Q: What does HSE06 give for MgPtO3 (C2/m)?
A: The calculated E_gap is 3.47 eV.